{"formula": "GaAl2N3", "sg": "#9", "xc": "r2SCAN shifted to the HSE06 gap", "absorption threshold for vertical transitions at α = 1 μm⁻¹ [eV]": 4.65, "calculated absorption onset relative to the band gap [eV]": 0.09, "absorption threshold for vertical transitions at α = 10 μm⁻¹ [eV]": 5.41, "direct absorption coefficient at 589 nm [per μm]": 0.00, "limiting efficiency of a 0.5-micrometre-thick solar cell based on the direct absorption spectrum [%]": 0.0}
{"formula": "Sr3Ti2O5F4", "sg": "I4/mmm", "xc": "r2SCAN shifted to the HSE06 gap", "absorption threshold for vertical transitions at α = 1 μm⁻¹ [eV]": 3.79, "calculated absorption onset relative to the band gap [eV]": 0.70, "absorption threshold for vertical transitions at α = 10 μm⁻¹ [eV]": 4.66, "direct absorption coefficient at 589 nm [per μm]": 0.00, "limiting efficiency of a 0.5-micrometre-thick solar cell based on the direct absorption spectrum [%]": 0.2}
{"formula": "K2LiIrCl6", "sg": "P-3m1", "xc": "r2SCAN+rVV10 shifted to the HSE06 gap", "absorption threshold for vertical transitions at α = 1 μm⁻¹ [eV]": 3.74, "calculated absorption onset relative to the band gap [eV]": 0.32, "absorption threshold for vertical transitions at α = 10 μm⁻¹ [eV]": 5.49, "direct absorption coefficient at 589 nm [per μm]": 0.00, "limiting efficiency of a 0.5-micrometre-thick solar cell based on the direct absorption spectrum [%]": 0.6}
{"formula": "CoI2·2H2O", "sg": "#2", "xc": "r2SCAN+U+rVV10 shifted to the HSE06 gap", "absorption threshold for vertical transitions at α = 1 μm⁻¹ [eV]": 3.65, "calculated absorption onset relative to the band gap [eV]": 0.56, "absorption threshold for vertical transitions at α = 10 μm⁻¹ [eV]": 4.08, "direct absorption coefficient at 589 nm [per μm]": 0.00, "limiting efficiency of a 0.5-micrometre-thick solar cell based on the direct absorption spectrum [%]": 0.7}
{"formula": "Fr2VOF4·H2O", "sg": "#15", "xc": "r2SCAN+U shifted to the HSE06 gap", "absorption threshold for vertical transitions at α = 1 μm⁻¹ [eV]": 6.80, "calculated absorption onset relative to the band gap [eV]": 2.66, "absorption threshold for vertical transitions at α = 10 μm⁻¹ [eV]": 6.85, "direct absorption coefficient at 589 nm [per μm]": 0.00, "limiting efficiency of a 0.5-micrometre-thick solar cell based on the direct absorption spectrum [%]": 0.0}
{"formula": "C3H7CdNO6", "sg": "#33", "xc": "r2SCAN+rVV10 shifted to the HSE06 gap", "absorption threshold for vertical transitions at α = 1 μm⁻¹ [eV]": 6.67, "calculated absorption onset relative to the band gap [eV]": 0.03, "absorption threshold for vertical transitions at α = 10 μm⁻¹ [eV]": 7.33, "direct absorption coefficient at 589 nm [per μm]": 0.00, "limiting efficiency of a 0.5-micrometre-thick solar cell based on the direct absorption spectrum [%]": 0.0}
{"formula": "C6H4AgN3O3", "sg": "#2", "xc": "r2SCAN+rVV10 shifted to the HSE06 gap", "absorption threshold for vertical transitions at α = 1 μm⁻¹ [eV]": 3.37, "calculated absorption onset relative to the band gap [eV]": 0.11, "absorption threshold for vertical transitions at α = 10 μm⁻¹ [eV]": 3.64, "direct absorption coefficient at 589 nm [per μm]": 0.00, "limiting efficiency of a 0.5-micrometre-thick solar cell based on the direct absorption spectrum [%]": 1.8}
{"formula": "RbK2CdBr5", "sg": "I4/mcm", "xc": "r2SCAN+rVV10 shifted to the HSE06 gap", "absorption threshold for vertical transitions at α = 1 μm⁻¹ [eV]": 4.23, "calculated absorption onset relative to the band gap [eV]": 0.24, "absorption threshold for vertical transitions at α = 10 μm⁻¹ [eV]": 4.98, "direct absorption coefficient at 589 nm [per μm]": 0.00, "limiting efficiency of a 0.5-micrometre-thick solar cell based on the direct absorption spectrum [%]": 0.0}
{"formula": "Rb3Sb2Br9", "sg": "#14", "xc": "r2SCAN+rVV10 shifted to the HSE06 gap", "absorption threshold for vertical transitions at α = 1 μm⁻¹ [eV]": 2.88, "calculated absorption onset relative to the band gap [eV]": 0.13, "absorption threshold for vertical transitions at α = 10 μm⁻¹ [eV]": 3.05, "direct absorption coefficient at 589 nm [per μm]": 0.00, "limiting efficiency of a 0.5-micrometre-thick solar cell based on the direct absorption spectrum [%]": 5.8}
{"formula": "Ca4Al6WO16", "sg": "#82", "xc": "r2SCAN shifted to the HSE06 gap", "absorption threshold for vertical transitions at α = 1 μm⁻¹ [eV]": 6.24, "calculated absorption onset relative to the band gap [eV]": 0.54, "absorption threshold for vertical transitions at α = 10 μm⁻¹ [eV]": 6.84, "direct absorption coefficient at 589 nm [per μm]": 0.00, "limiting efficiency of a 0.5-micrometre-thick solar cell based on the direct absorption spectrum [%]": 0.0}
{"formula": "NbBr3F6", "sg": "P-1", "xc": "r2SCAN+rVV10 shifted to the HSE06 gap", "absorption threshold for vertical transitions at α = 1 μm⁻¹ [eV]": 3.28, "calculated absorption onset relative to the band gap [eV]": 0.32, "absorption threshold for vertical transitions at α = 10 μm⁻¹ [eV]": 3.86, "direct absorption coefficient at 589 nm [per μm]": 0.00, "limiting efficiency of a 0.5-micrometre-thick solar cell based on the direct absorption spectrum [%]": 2.3}
{"formula": "C12H14N2", "sg": "P21", "xc": "r2SCAN+rVV10 shifted to the HSE06 gap", "absorption threshold for vertical transitions at α = 1 μm⁻¹ [eV]": 5.04, "calculated absorption onset relative to the band gap [eV]": 0.38, "absorption threshold for vertical transitions at α = 10 μm⁻¹ [eV]": 5.33, "direct absorption coefficient at 589 nm [per μm]": 0.00, "limiting efficiency of a 0.5-micrometre-thick solar cell based on the direct absorption spectrum [%]": 0.0}
{"formula": "RbLiTl2Cl8", "sg": "R32", "xc": "r2SCAN+rVV10 shifted to the HSE06 gap", "absorption threshold for vertical transitions at α = 1 μm⁻¹ [eV]": 3.56, "calculated absorption onset relative to the band gap [eV]": 0.12, "absorption threshold for vertical transitions at α = 10 μm⁻¹ [eV]": 3.84, "direct absorption coefficient at 589 nm [per μm]": 0.00, "limiting efficiency of a 0.5-micrometre-thick solar cell based on the direct absorption spectrum [%]": 1.0}
{"formula": "ZnNiOS", "sg": "#186", "xc": "r2SCAN shifted to the HSE06 gap", "absorption threshold for vertical transitions at α = 1 μm⁻¹ [eV]": 2.88, "calculated absorption onset relative to the band gap [eV]": 0.06, "absorption threshold for vertical transitions at α = 10 μm⁻¹ [eV]": 3.06, "direct absorption coefficient at 589 nm [per μm]": 0.00, "limiting efficiency of a 0.5-micrometre-thick solar cell based on the direct absorption spectrum [%]": 6.1}
{"formula": "Rb2U3O8(TeO3)2", "sg": "#2", "xc": "r2SCAN shifted to the HSE06 gap + SOC", "absorption threshold for vertical transitions at α = 1 μm⁻¹ [eV]": 3.73, "calculated absorption onset relative to the band gap [eV]": 0.20, "absorption threshold for vertical transitions at α = 10 μm⁻¹ [eV]": 4.27, "direct absorption coefficient at 589 nm [per μm]": 0.00, "limiting efficiency of a 0.5-micrometre-thick solar cell based on the direct absorption spectrum [%]": 0.5}
{"formula": "CrF3·2H2O", "sg": "#14", "xc": "r2SCAN+U+rVV10 shifted to the HSE06 gap", "absorption threshold for vertical transitions at α = 1 μm⁻¹ [eV]": 6.15, "calculated absorption onset relative to the band gap [eV]": 0.67, "absorption threshold for vertical transitions at α = 10 μm⁻¹ [eV]": 6.98, "direct absorption coefficient at 589 nm [per μm]": 0.00, "limiting efficiency of a 0.5-micrometre-thick solar cell based on the direct absorption spectrum [%]": 0.0}
{"formula": "ordered Na0.5Li0.5ScF4", "sg": "#65", "xc": "r2SCAN shifted to the HSE06 gap", "absorption threshold for vertical transitions at α = 1 μm⁻¹ [eV]": 8.71, "calculated absorption onset relative to the band gap [eV]": 0.25, "absorption threshold for vertical transitions at α = 10 μm⁻¹ [eV]": 9.20, "direct absorption coefficient at 589 nm [per μm]": 0.00, "limiting efficiency of a 0.5-micrometre-thick solar cell based on the direct absorption spectrum [%]": 0.0}
{"formula": "ErCu(TeO3)2Cl", "sg": "#14", "xc": "r2SCAN shifted to the HSE06 gap", "remark": "4f levels left out", "absorption threshold for vertical transitions at α = 1 μm⁻¹ [eV]": 3.88, "calculated absorption onset relative to the band gap [eV]": 0.02, "absorption threshold for vertical transitions at α = 10 μm⁻¹ [eV]": 3.93, "direct absorption coefficient at 589 nm [per μm]": 0.00, "limiting efficiency of a 0.5-micrometre-thick solar cell based on the direct absorption spectrum [%]": 0.1}
{"formula": "RbCaLaBr6", "sg": "P-31c", "xc": "r2SCAN+rVV10 shifted to the HSE06 gap", "absorption threshold for vertical transitions at α = 1 μm⁻¹ [eV]": 5.84, "calculated absorption onset relative to the band gap [eV]": 0.09, "absorption threshold for vertical transitions at α = 10 μm⁻¹ [eV]": 5.99, "direct absorption coefficient at 589 nm [per μm]": 0.00, "limiting efficiency of a 0.5-micrometre-thick solar cell based on the direct absorption spectrum [%]": 0.0}
{"formula": "Cs2GeSe2S", "sg": "#12", "xc": "r2SCAN+rVV10 shifted to the HSE06 gap", "absorption threshold for vertical transitions at α = 1 μm⁻¹ [eV]": 3.30, "calculated absorption onset relative to the band gap [eV]": 0.23, "absorption threshold for vertical transitions at α = 10 μm⁻¹ [eV]": 3.78, "direct absorption coefficient at 589 nm [per μm]": 0.00, "limiting efficiency of a 0.5-micrometre-thick solar cell based on the direct absorption spectrum [%]": 2.2}
{"formula": "H2S·2HF", "sg": "#1", "xc": "r2SCAN+rVV10 shifted to the HSE06 gap", "absorption threshold for vertical transitions at α = 1 μm⁻¹ [eV]": 6.33, "calculated absorption onset relative to the band gap [eV]": 0.05, "absorption threshold for vertical transitions at α = 10 μm⁻¹ [eV]": 7.65, "direct absorption coefficient at 589 nm [per μm]": 0.00, "limiting efficiency of a 0.5-micrometre-thick solar cell based on the direct absorption spectrum [%]": 0.0}
{"formula": "RbHg5Br11", "sg": "#12", "xc": "r2SCAN+rVV10 shifted to the HSE06 gap", "absorption threshold for vertical transitions at α = 1 μm⁻¹ [eV]": 3.52, "calculated absorption onset relative to the band gap [eV]": 0.32, "absorption threshold for vertical transitions at α = 10 μm⁻¹ [eV]": 4.14, "direct absorption coefficient at 589 nm [per μm]": 0.00, "limiting efficiency of a 0.5-micrometre-thick solar cell based on the direct absorption spectrum [%]": 1.3}
{"formula": "CdGa2Br2Cl6", "sg": "#147", "xc": "r2SCAN+rVV10 shifted to the HSE06 gap", "absorption threshold for vertical transitions at α = 1 μm⁻¹ [eV]": 4.07, "calculated absorption onset relative to the band gap [eV]": 0.84, "absorption threshold for vertical transitions at α = 10 μm⁻¹ [eV]": 5.25, "direct absorption coefficient at 589 nm [per μm]": 0.00, "limiting efficiency of a 0.5-micrometre-thick solar cell based on the direct absorption spectrum [%]": 0.4}
{"formula": "C16H16BrNO2", "sg": "#2", "xc": "r2SCAN+rVV10 shifted to the HSE06 gap", "absorption threshold for vertical transitions at α = 1 μm⁻¹ [eV]": 4.32, "calculated absorption onset relative to the band gap [eV]": 0.16, "absorption threshold for vertical transitions at α = 10 μm⁻¹ [eV]": 4.42, "direct absorption coefficient at 589 nm [per μm]": 0.00, "limiting efficiency of a 0.5-micrometre-thick solar cell based on the direct absorption spectrum [%]": 0.0}